## barite-type barium manganate(VI), (001) facet
r²SCAN results
surface energy: 0.36 J/m²

## AgPd₉Ta₂ (space group I4/mmm, tetragonal)
r²SCAN results
magnetic moment: 0.00 μB per atom

## Mg2In2Te5 (space group C2)
r2SCAN+rVV10 results
volume: 34.9 Å³ per atom

## Sn₂AgSe₃(101̄) (space group C2/m, monoclinic)
r2SCAN+rVV10 results
work function: 4.57 eV

## Zr₃YN₄ (space group Pm3̄m, cubic)
PBEsol results
magnetic moment: 0.00 μB per atom

## Sn₇Be₈GeAs₁₂P₄ (space group P1, triclinic)
r2SCANh results
theoretical band gap: 1.40 eV

## zinc carbodiimide (ZnCN₂) (space group I4̄2d, tetragonal)
G0W0 with the Bethe-Salpeter equation (from r2SCAN) results
energy of the lowest direct exciton by G0W0 and the Bethe-Salpeter equation: 5.33 eV
theoretical binding energy of the exciton that the optical gap counts: 0.77 eV

## AgAsO₃ (space group C2/c, monoclinic), neutral O vacancy (V_O)
r²SCAN results
change of the net moment by a vacancy: 0.00 μB